DFT results

| crystal | system | method | remark | activation energy relative to the molecule's lowest-energy state next to the bond [eV] |
|---|---|---|---|---|
| Na₂Si₂O₅ glass | reaction Si-O + H2O → Si-OH + H-O of one molecule with one Si-O bond, one bond selected for low product energy, r = 1.67 Å, CN(attacked Si) = 4 O, CN(leaving O) = 2 Si + 1 Na, angles to the bond at the leaving atom 92° and 150° | rev-vdW-DF2 on r2SCAN+rVV10 geometries | barely checked against measurements; a learned potential made the glass; other bonds change too; probably about 0.2 eV too low, to judge by coupled cluster on molecules; the search is unsure in glasses with a metal; includes the molecule's move from another atom, where it may react more easily | 0.68 |